compound  case  theory  Ga(central)–N(leaving) Wiberg index  intrinsic atomic orbital partial charge on the central gallium atom [e]  leaving-nitrogen IAO charge [e]  Wiberg index of the developing Ga···Br bond
third saddle point on the path for oxidation of the Ga-N bond of the GaCl2(H2O)-NH2 cluster (GaN model) by Br2 in water  3 further explicit waters, etchant at 1 mol/L, multistep oxidation; at this point: Ga-Br forms  ωB97M-V/SMD//B3LYP-D4  0.39  0.93  -0.66  0.26